Computed values

At the DFT-PBE level, ordered NaTa0.5Nb0.5O3 (C2/c) shows an average distance from the Na site to its 4 nearest neighbors of 2.355 angstrom.